First-principles data

We ran GGA-PBEsol on Be-Hf co-doped wurtzite GaN with 25% Be and 25% Hf on the cation sites (stress-free, one quasi-random Ga24Be12Hf12N48 cell, uniform polarization reversal through the layered hexagonal structure) (remark: not checked against measurements) and found that its switching barrier is 204.2 meV per formula unit, its energy of the reversed state relative to the start, with the dopants left in place is 13.9 meV per formula unit and its spontaneous polarization (half the charge switched along c) is 108.7 μC/cm².
We ran GGA-PBEsol on polar orthorhombic Hf0.25Zr0.75O2 (space group 29) with cation-site Y at 6.25% and compensating O vacancies on 1.56% of the O sublattice (stress-free, one quasi-random Zr23Hf7Y2O63 cell, uniform polarization reversal with oxygen crossing the cation planes, through Pbcm) (remark: not checked against measurements) and found that its switching barrier is 141.5 meV per formula unit, its energy of the reversed state relative to the start, with the dopants left in place is 2.6 meV per formula unit and its spontaneous polarization (half the charge switched along c) is 66.2 μC/cm².
We ran r2SCAN+rVV10 on GaN (wurtzite), Lu content 33.3% of cation sites ((0001) film at -2% biaxial strain, one quasi-random Ga32Lu16N48 cell, lowest unconstrained path found for polarization reversal in 48 formula units) (remark: not checked against measurements) and found that its switching barrier is 77.0 meV per formula unit.
We ran r2SCAN+rVV10 on polar orthorhombic ZrO2 (space group Pca2₁) ((101) film at +2% biaxial strain, lowest unconstrained path found for polarization reversal in 32 formula units) (remark: not checked against measurements; its saddle is one of uniform reversal) and found that its switching barrier is 25.9 meV per formula unit.
We ran r²SCAN on cerium-doped Hf0.5Zr0.5O2 in the polar Pca2_1 phase, Ce on 12.5% of cation sites ((111) film at -2% biaxial strain, one quasi-random Hf14Zr14Ce4O64 cell, uniform polarization reversal through the tetragonal structure) (remark: not checked against measurements) and found that its switching barrier is 38.8 meV per formula unit, its energy of the reversed state relative to the start, with the dopants left in place is 12.4 meV per formula unit and its spontaneous polarization (half the charge switched along c) is 49.8 μC/cm².
When polar orthorhombic Hf0.5Zr0.5O2 (space group Pca2₁) ((011) film at -1% biaxial strain, one quasi-random Hf16Zr16O64 cell, lowest unconstrained path found for polarization reversal in 32 formula units) is calculated with HSE06 on r2SCAN+rVV10 geometries (remark: not checked against measurements), the switching barrier is 35.5 meV per formula unit.
We ran DFT-LDA on ZnS (wurtzite), Mg content 25% of cation sites (stress-free, one quasi-random Zn36Mg12S48 cell, uniform polarization reversal through the layered hexagonal structure) (remark: not checked against measurements) and found that its switching barrier is 275.7 meV per formula unit and its energy of the reversed state relative to the start, with the dopants left in place is 0.2 meV per formula unit.
We ran r2SCAN+rVV10 on polar orthorhombic Hf0.5Zr0.5O2 (space group 29) with cation-site Mg at 6.25% and compensating O vacancies on 3.12% of the O sublattice ((111) film at 0% biaxial strain, one quasi-random Hf15Zr15Mg2O62 cell, uniform polarization reversal with oxygen crossing the cation planes, through Pbcm) (remark: not checked against measurements) and found that its switching barrier is 162.2 meV per formula unit, its energy of the reversed state relative to the start, with the dopants left in place is 19.0 meV per formula unit, its spontaneous polarization (half the charge switched along c) is 69.4 μC/cm² and its spontaneous polarization (normal to the film) is 40.5 μC/cm².
We ran r2SCAN+rVV10 on Hf0.5Zr0.5O2 (polar orthorhombic, No. 29) doped with Y and Mo on 12.5% and 6.25% of the cation sites respectively (stress-free, one quasi-random Hf13Zr13Y4Mo2O64 cell, uniform polarization reversal with oxygen crossing the cation planes, through Pbcm) (remark: not checked against measurements) and found that its switching barrier is 166.0 meV per formula unit, its energy of the reversed state relative to the start, with the dopants left in place is 4.4 meV per formula unit and its spontaneous polarization (half the charge switched along c) is 71.4 μC/cm².
When polar orthorhombic ZrO2 (space group 29) with cation-site Be at 3.12% and compensating O vacancies on 1.56% of the O sublattice ((111) film at 0% biaxial strain, one quasi-random Zr31BeO63 cell, lowest unconstrained path found for polarization reversal in 32 formula units) is calculated with DFT-LDA (remark: not checked against measurements), the switching barrier is 16.1 meV per formula unit.
When Hf0.5Zr0.5O2 (polar orthorhombic, No. 29) doped with Si and Ce on 3.12% and 3.12% of the cation sites respectively (stress-free, one quasi-random Hf15Zr15SiCeO64 cell, uniform polarization reversal through the tetragonal structure) is calculated with r2SCAN+rVV10 (remark: not checked against measurements; the tetragonal structure is distorted), the switching barrier is 34.5 meV per formula unit, the energy of the reversed state relative to the start, with the dopants left in place is -3.0 meV per formula unit and the spontaneous polarization (half the charge switched along c) is 48.6 μC/cm².
When polar orthorhombic Hf0.25Zr0.75O2 (space group 29) with cation-site Sr at 6.25% and compensating O vacancies on 3.12% of the O sublattice (stress-free, one quasi-random Zr23Hf7Sr2O62 cell, lowest unconstrained path found for polarization reversal in 32 formula units) is calculated with DFT-LDA (remark: not checked against measurements), the switching barrier is 23.5 meV per formula unit.